We ran r2SCAN on HSE06 geometries on a defect pair of substitutional Mg on the Si site and substitutional vanadium on the Si site in 4H-SiC (4H polytype, charge +1, spin 1, on the hexagonal site of Si and the quasi-cubic site of Si, about Cs symmetry, nucleus: Si with 4 C at 1.86 to 1.89 Å, 1.86 Å from the atom with the most spin, mean of 2 alike) (remark: the isotropic part lacks core polarization) and found that its A_iso(²⁹Si) is 10.7 MHz and its anisotropic part b of the silicon-29 hyperfine interaction (where A∥ = a + 2b) is -0.62 MHz.